## Cu4Si3Sr2Zn (C222, No. 21), As substituting for Si (AsSi) (4-fold site), 1 in 9
r²SCAN+SOC results
DOS within ~0.4 eV of EF: 0.389 states/eV per atom

## Cu5Ta (P4/mmm, No. 123)
MACE-MPA-0 (machine-learned potential) results
remark: doubtful: it relaxed to a cell whose proportions differ from the given one's by over 8%
formation energy: 0.1 eV/atom

## Sr5Tl3 (Fmmm, No. 69), neutral H in an interstitial position (H_i), 32-atom cell, Sr-rich
r2SCAN results
energy of formation: -0.8 eV

## BaCaZn, (110) thin film, about 11 Å thick, with Eu for the outermost Ba
PBEsol results
work function φ: 2.9 eV

## Ga6Ti5V (Immm, No. 71)
PBEsol results
DOS within ~0.4 eV of EF: 0.688 states/eV per atom

## Rh2ScSi2 (I4/mmm, No. 139), (100) face, 7.9 Å film
PBEsol results
DOS within ~0.2 eV of EF: 0.526 states/eV per atom

## In3SbTe2 (P-3m1, No. 164), Se substituting for Te (SeTe), 1 in 8
HISS results
DOS within ~0.4 eV of EF: 0.259 states/eV per atom

## CIrV2 (R3m, No. 160)
SevenNet-0 (machine-learned potential) results
remark: without LO-TO splitting
highest optical phonon frequency at Γ: 570 cm⁻¹

## Mo2S3Te (Pmm2), neutral Mo vacancy (site 1 of 4), 24-atom cell
HSE06 results
calculated highest occupied to lowest unoccupied eigenvalue gap: 0.000 eV

## Mo5N8V3 (P-6m2, No. 187)
HSE06 results
DOS within ~0.4 eV of EF: 0.317 states/eV per atom

## AcLaS4 (Cm, No. 8), (010) face, 7.7 Å film
HISS+SOC results
calculated minimum direct energy gap: 3.072 eV

## Ag2CuSbTe4 (I-42m, No. 121), (100) face, 12.4 Å film
r2SCAN results
E_surf: 0.4 J m⁻²

## ordered Cd0.2Zn0.8S0.4Se0.6 (Imm2, No. 44), (100) face, 3.9 Å film
PBEsol results
ionization potential (IP): 5.8 eV

## BaCuIO6 (P312, No. 149)
PBEsol+U results
maximum spin magnetic moment on a single atom: 0.884 μ_B

## GaAl3N2As2 (P1)
HSE06 results
remark: doubtful
calculated energy gap: 0.3 eV

## MgRh6Si4 (P-6m2, No. 187), neutral Rh vacancy (VRh) (4-fold site), 33-atom cell
HSE06 results
DOS within ~0.4 eV of EF: 0.246 states/eV per atom